Simulation summary

4-atom Cu cluster on TiN(111), with a full layer of O in the places of the next N, and H on one O in three, lowest-lying isomer found, unreacted with the support by RPBE (remark: the same calculation in r2SCAN+rVV10 missed its lab check; the intact adatom is only metastable; an idealized termination) → binding energy per atom against isolated adatoms (positive if bound) 1.19 eV, energy to detach one atom as an isolated adatom 1.07 eV
a 4-atom Cu cluster on α-cristobalite SiO2(101) with 4.9 F per nm², lowest form found, unreacted with the surface by HSE06+D3(BJ)//r2SCAN+rVV10 (remark: the same calculation in r2SCAN+rVV10 missed its lab check) → binding energy per atom against isolated adatoms (positive if bound) 1.33 eV, binding energy per atom against free atoms (positive if bound) 1.55 eV, energy to split into adsorbed clusters of 2 and 2 atoms 1.47 eV
a 2-atom Rh cluster on Si(100)-(2×1), with one F on each dimer atom, lowest form found, including any reaction with the surface by r2SCAN+rVV10 (remark: this method missed its lab check; an atom lies within the surface; it reacts with the surface, and a lower structure may well be missing) → binding energy per atom against isolated adatoms (positive if bound) 0.16 eV, energy per atom relative to the bulk metal 0.65 eV, binding energy per atom against free atoms (positive if bound) 5.14 eV
3-atom rhodium cluster on oxygen-covered Ru(0001) (1/4 monolayer, hcp hollows, 2×2), lowest-lying isomer found, unreacted with the support by RPBE (remark: the same calculation in r2SCAN+rVV10 missed its lab check; rests on an intact structure that is metastable against reacting with the surface) → binding energy per atom against isolated adatoms (positive if bound) 0.43 eV, energy to detach one atom as an isolated adatom 0.74 eV, energy per atom relative to the bulk metal 1.07 eV, binding energy per atom against free atoms (positive if bound) 3.91 eV
Cu_4/α-Al2O3(0001) (fluorinated surface, 15.3 bridging F nm⁻²), lowest-lying isomer found, unreacted with the support by DFT-PBEsol (remark: the same calculation in r2SCAN+rVV10 missed its lab check) → binding energy per atom against isolated adatoms (positive if bound) 1.80 eV, energy to detach one atom as an isolated adatom 2.87 eV, energy per atom relative to the bulk metal 2.26 eV, binding energy per atom against free atoms (positive if bound) 1.81 eV, energy to split into adsorbed clusters of 2 and 2 atoms 2.07 eV
Au_4 cluster on 1L-MoS2, lowest-lying isomer found, unreacted with the support by rev-vdW-DF2 (remark: the same calculation in r2SCAN+rVV10 missed its lab check) → binding energy per atom against isolated adatoms (positive if bound) 1.21 eV, energy to detach one atom as an isolated adatom 1.87 eV, energy per atom relative to the bulk metal 1.26 eV, binding energy per atom against free atoms (positive if bound) 2.11 eV, energy to split into adsorbed clusters of 2 and 2 atoms 1.05 eV
Mn2 cluster adsorbed on clean GaN(10-10), lowest-lying isomer found, unreacted with the support by r2SCAN+rVV10 (remark: this method missed its lab check) → binding energy per atom against isolated adatoms (positive if bound) 0.08 eV, energy to detach one atom as an isolated adatom 0.16 eV, binding energy per atom against free atoms (positive if bound) 2.59 eV
Sn_3 cluster adsorbed on Cu(111), lowest-lying isomer found, unreacted with the support by RPBE (remark: the same calculation in r2SCAN+rVV10 missed its lab check) → binding energy per atom against isolated adatoms (positive if bound) 0.26 eV, energy to detach one atom as an isolated adatom 0.44 eV, binding energy per atom against free atoms (positive if bound) 3.09 eV
Pt_2 cluster on 1L-WSe2, lowest-lying isomer found, unreacted with the support by rev-vdW-DF2 (remark: the same calculation in r2SCAN+rVV10 missed its lab check; the flat form isn't level) → binding energy per atom against isolated adatoms (positive if bound) 0.23 eV, energy to detach one atom as an isolated adatom 0.46 eV, energy per atom relative to the bulk metal 3.00 eV
Ta_3 cluster adsorbed on Mo(110), lowest-lying isomer found, unreacted with the support by RPBE (remark: the same calculation in r2SCAN+rVV10 missed its lab check) → binding energy per atom against isolated adatoms (positive if bound) 0.44 eV, energy to detach one atom as an isolated adatom 0.79 eV, energy per atom relative to the bulk metal 0.62 eV, binding energy per atom against free atoms (positive if bound) 6.85 eV
adsorbed molybdenum cluster of 4 atoms on the clean Ta-terminated θ-TaN(0001) surface, lowest-lying isomer found, unreacted with the support by r2SCAN+rVV10 (remark: this method missed its lab check; the program warned about an electronic state; the slab's magnetism may be an artefact) → binding energy per atom against isolated adatoms (positive if bound) 0.43 eV, energy to detach one atom as an isolated adatom 0.71 eV, energy per atom relative to the bulk metal 0.58 eV, binding energy per atom against free atoms (positive if bound) 5.41 eV, energy to split into adsorbed clusters of 2 and 2 atoms 0.31 eV